Calculated properties

| Compound | Space group | System | Theory | Remark | Result |
|---|---|---|---|---|---|
| cubic In₂O₃ | - | nitrogen-nitrogen pair (NO–NO), charge +3, spin 1/2, about C1 symmetry, nucleus: O with 4 In at 2.12 to 2.23 Å, 2.82 Å from the atom with the most spin | PBEsol on HSE06 geometries | - | a_iso(¹⁷O) -0.19 MHz; ¹⁷O anisotropic HFCC A_aniso (A∥ = A_iso + 2A_aniso) -4.58 MHz; ¹⁷O quadrupole coupling constant -1.70 MHz; ∫(ρ↑ − ρ↓) dV over the atom's Voronoi cell 0.028 electrons |
| monoclinic InGaZnO₄ | P2/m | tin-vacancy pair (SnGa–VZn), Ga and Zn ordered in rows, charge 0, spin 1/2, about C1 symmetry, nucleus: O with 3 In at 2.20 to 2.22 Å, with the most spin | HSE06 | this charge is never the stable one | a_iso(¹⁷O) -49.8 MHz; ¹⁷O anisotropic HFCC A_aniso (A∥ = A_iso + 2A_aniso) -124 MHz; ¹⁷O quadrupole coupling constant -13.8 MHz; η_EFG 0.01; ∫(ρ↑ − ρ↓) dV over the atom's Voronoi cell 0.844 electrons; local s-channel spin population (PAW-sphere projection) 0.013 electrons |
| alpha-quartz SiO₂ | - | carbon-magnesium pair (CSi–MgSi), charge -1, spin 1/2, about C1 symmetry, nucleus: O with 1 Si at 1.66 Å, with the most spin | HSE06 | - | a_iso(¹⁷O) -39.4 MHz; ¹⁷O anisotropic HFCC A_aniso (A∥ = A_iso + 2A_aniso) -135 MHz; ¹⁷O quadrupole coupling constant -15.6 MHz; η_EFG 0.47; ∫(ρ↑ − ρ↓) dV over the atom's Voronoi cell 0.927 electrons; local s-channel spin population (PAW-sphere projection) 0.012 electrons |
| sapphire (Al₂O₃) | - | carbon replacing oxygen (CO), charge -1, spin 1/2, about C2 symmetry, nucleus: O with 4 Al at 1.86 to 1.94 Å, 2.9 Å from the atom with the most spin, mean of 2 alike | DD-PBE0 on HSE06 geometries | - | a_iso(¹⁷O) -10.6 MHz; ¹⁷O anisotropic HFCC A_aniso (A∥ = A_iso + 2A_aniso) -2.56 MHz; ¹⁷O quadrupole coupling constant 2.23 MHz; ∫(ρ↑ − ρ↓) dV over the atom's Voronoi cell 0.016 electrons |
| monoclinic HfZrO₄ | Pc | aluminum replacing hafnium (AlHf), polar orthorhombic phase, Hf and Zr in alternate (001) planes, charge 0, spin 1/2, about C1 symmetry, nucleus: O with 1 Al at 1.97 Å, 1 Hf at 2.04 Å and 1 Zr at 2.17 Å, 2.46 Å from the atom with the most spin | r2SCAN on HSE06 geometries | a lower, rearranged state exists; in a test radical the isotropic part was over 25% off the all-electron value | a_iso(¹⁷O) -28.0 MHz; ¹⁷O anisotropic HFCC A_aniso (A∥ = A_iso + 2A_aniso) -23.0 MHz |
| monoclinic HfO₂ | P2₁/c | chromium replacing hafnium (CrHf), charge +2, spin 1, about C1 symmetry, nucleus: O with 3 Hf at 2.17 to 2.41 Å and 1 Cr at 2.18 Å, 2.18 Å from the atom with the most spin | HSE06 | a lower, rearranged state exists | a_iso(¹⁷O) -3.70 MHz; ¹⁷O anisotropic HFCC A_aniso (A∥ = A_iso + 2A_aniso) -4.58 MHz; ¹⁷O quadrupole coupling constant -2.44 MHz; η_EFG 0.68; ∫(ρ↑ − ρ↓) dV over the atom's Voronoi cell 0.044 electrons; local s-channel spin population (PAW-sphere projection) 0.001 electrons |
| m-ZrO₂ | - | silicon replacing zirconium (SiZr), charge -1, spin 1/2, about C1 symmetry, nucleus: O with 1 Si at 1.67 Å and 2 Zr at 2.12 to 2.20 Å, 1.67 Å from the atom with the most spin | HSE06 | - | a_iso(¹⁷O) -50.8 MHz; ¹⁷O anisotropic HFCC A_aniso (A∥ = A_iso + 2A_aniso) -9.40 MHz; ¹⁷O quadrupole coupling constant -2.88 MHz; η_EFG 0.56; ∫(ρ↑ − ρ↓) dV over the atom's Voronoi cell 0.056 electrons; local s-channel spin population (PAW-sphere projection) 0.006 electrons |